Calculated properties

TiSi2 (Cmcm), platinum-on-silicon substitution, the lowest of the inequivalent sites; r²SCAN; Bader charge on Pt: -1.51 e; magnetic moment on the Pt atom: 0 μ_B; relaxation volume: 2.9 Å^3; minimum Pt-Si distance: 2.47 angstrom; minimum Pt-Ti distance: 2.74 angstrom
bare Pt(111) surface, surface Pt atom (bonded to 9 Pt, and to C of the adsorbate; 0.2 Å above the adsorbate-free surface's top heavy atom; one of 2 alike) beside intact adsorbed aniline, coverage 0.94 per nm²; r2SCAN on r2SCAN+rVV10 geometries; ground-state Bader charge of Pt: 0.04 e; Bader charge on Pt in the core-hole state, including the charge of the hole: 0.09 e; range (max − min) of Pt 4f7/2 shifts over like atoms in the initial-state approximation: 0.09 eV